Calculated properties

According to r²SCAN, the cobalt zirconium sulfide CoZr2S4 (No. 8) has a hole mass (at 2° from a) of 1.5 m_e, a hole mass (along b) of 1.7 m_e and a hole mass (at 2° from the normal to the ab plane) of 6.0 m_e.